DFT results

optB88-vdW on rev-vdW-DF2 geometries run on fully OH-capped 4H-SiC(0001) surface, one OH per topmost Si, ordered monolayer of the silanetriol C12H25F3O3Si (O-H* + R-Si(OH)3 → O-Si(OH)2R* + H2O, R = 12,12,12-trifluorododecyl) (remark: not checked against measurements; on the hexagonally stacked one of this polytype's two terraces; the silanes aren't cross-linked; a small difference, which magnifies errors) finished: energy change per molecule added on taking the packing density from 3.49 to 4.07 per nm² (negative if energy is released) = -1.6 eV, energy change per molecule added on taking the packing density from 4.07 to 4.88 per nm² (negative if energy is released) = 2.5 eV
BEEF-vdW on rev-vdW-DF2 geometries run on diamond(111), with one H on each top C atom, ordered monolayer of the alkene C20H40 (C-H* + R-CH=CH2 → C-CH2CH2R*, R = octadecyl) (remark: not checked against measurements; a small difference, which magnifies errors) finished: energy change per molecule added on taking the packing density from 3.65 to 4.56 per nm² (negative if energy is released) = -0.3 eV, energy change per molecule added on taking the packing density from 4.56 to 5.21 per nm² (negative if energy is released) = -2.0 eV
BEEF-vdW on rev-vdW-DF2 geometries run on bare Ta(110), ordered monolayer of the sulfonic acid C6H6O3S (R-SO3H → RSO3* + ½ H2, R = phenyl) (remark: not checked against measurements; a small difference, which magnifies errors; at one density or more, a packing with broken molecules is lower, so the layer may not last) finished: energy change per molecule added on taking the packing density from 4.35 to 5.21 per nm² (negative if energy is released) = 2.0 eV
optB88-vdW on rev-vdW-DF2 geometries run on bare CoSi2(111), ending in a Si-Co-Si trilayer, ordered monolayer of the carboxylic acid C5H10O2 (R-COOH → RCOO* + ½ H2, R = butyl) (remark: not checked against measurements; a small difference, which magnifies errors) finished: energy change per molecule added on taking the packing density from 3.28 to 4.10 per nm² (negative if energy is released) = -2.4 eV
rev-vdW-DF2 run on uncoated NiAl(110) substrate, ordered monolayer of the thiol C12H23F3S (R-SH → RS* + ½ H2, R = 12,12,12-trifluorododecyl) (remark: not checked against measurements; a small difference, which magnifies errors) finished: energy change per molecule added on taking the packing density from 2.89 to 3.46 per nm² (negative if energy is released) = -2.1 eV, energy change per molecule added on taking the packing density from 3.46 to 4.33 per nm² (negative if energy is released) = -1.9 eV
r2SCAN+rVV10 on rev-vdW-DF2 geometries run on uncoated GaN(10-10) substrate, ordered monolayer of the amine C8H19N (R-NH2 → RNH2*, R = octyl) (remark: not checked against measurements; a small difference, which magnifies errors; at one density or more, protons moved, so the layer isn't quite the equation's product) finished: energy change per molecule added on taking the packing density from 2.43 to 3.04 per nm² (negative if energy is released) = -3.8 eV, energy change per molecule added on taking the packing density from 3.04 to 4.06 per nm² (negative if energy is released) = -2.0 eV
optB88-vdW on rev-vdW-DF2 geometries run on (0001) face of bare ruthenium, ordered monolayer of the phosphonic acid C6H6F9O3P (R-PO(OH)2 → RPO3H* + ½ H2, R = 1H,1H,2H,2H-perfluorohexyl) (remark: not checked against measurements; a small difference, which magnifies errors) finished: energy change per molecule added on taking the packing density from 2.27 to 2.65 per nm² (negative if energy is released) = -4.0 eV, energy change per molecule added on taking the packing density from 2.65 to 3.17 per nm² (negative if energy is released) = -4.0 eV
BEEF-vdW on rev-vdW-DF2 geometries run on bare TiN(100), ordered monolayer of the sulfonic acid C18H38O3S (R-SO3H → RSO3* + ½ H2, R = octadecyl) (remark: not checked against measurements; a small difference, which magnifies errors) finished: energy change per molecule added on taking the packing density from 3.20 to 3.74 per nm² (negative if energy is released) = -0.2 eV, energy change per molecule added on taking the packing density from 3.74 to 4.48 per nm² (negative if energy is released) = -5.2 eV